tetragonal Mg2AgIn in P4/mmm, #123 was studied in r²SCAN, where its ε″ (interband, 3 eV) equals 6.4 and its ε″ (interband, 5 eV) equals 1.7.
Within r²SCAN, monoclinic Ag4Zn2Al5 in C2/m, #12 is found to have an ε″ (interband, 3 eV) of 16 and an ε″ (interband, 5 eV) of 2.7.